First-principles data

HSE06@PBE run on rhombohedral ordered MoSe1.75S0.25 (space group R3m), sheet, 1 monolayer (remark: doubtful) finished: electron affinity χ = 3.43 eV
PET-OMat-S (machine-learned potential) run on willemite-II Si3N4 finished: formation energy per atom = -1.07 eV/atom [observed: Si3N4 (β, P63): formation enthalpy -852 kJ/mol]
r²SCAN run on rhombohedral ordered YSc0.5Ga0.5N2 (space group R3m), Ba at the Y position (Ba_Y) (site 2 of 2), 1 of 8 replaced finished: calculated largest E_g near the Fermi energy = 1.138 eV, calculated HOMO-LUMO gap = 0.000 eV
SevenNet-l3i5 (machine-learned potential) run on monoclinic ordered Si0.5Ge0.5 (space group Pm), neutral Ge on the Si site (Ge_Si) (site 4 of 4), 32-atom simulation cell, Si-rich chemical potentials finished: formation enthalpy = -0.02 eV
GGA-PBEsol run on monoclinic RuCuAl4 (space group P2_1/m) finished: average DOS within approximately ±0.4 eV of the Fermi level = 0.409 states/eV per atom
r²SCAN run on CsKF2 (space group P4/mmm), (110) surface, 11.4 Å film finished: calculated electronic band gap = 5.23 eV
PET-OMAD-S (machine-learned potential) run on orthorhombic TiPtSiGe (space group Pmn2_1) finished: bulk modulus = 146 GPa
MACE-MPA-0 (machine-learned potential) run on rhombohedral CsBe2BO3F2 (space group R32), Ge at the B position (Ge_B), 1 of 4 replaced finished: energy of substitution = 4.51 eV
SevenNet-l3i5 (machine-learned potential) run on tetragonal Co4NiAl5 (space group P4/m), neutral Al vacancy (V_Al) (8-fold site), 30 atoms per supercell, pure elements as reference finished: formation enthalpy = 3.10 eV
r²SCAN run on tetragonal IrO2 (space group P4_2/mnm), neutral Ir vacancy (V_Ir), 24-atom simulation cell finished: average DOS within approximately ±0.4 eV of the Fermi level = 0.534 states/eV per atom
GGA-PBEsol run on RuRh (space group C2) finished: average DOS within approximately ±0.2 eV of the Fermi level = 0.929 states/eV per atom
GGA-PBEsol run on monoclinic Te2GeO6 (space group P2_1/c), Cl at the O position (Cl_O) (site 2 of 3), 1 of 24 replaced finished: calculated largest E_g near the Fermi energy = 1.897 eV, calculated HOMO-LUMO gap = 0.628 eV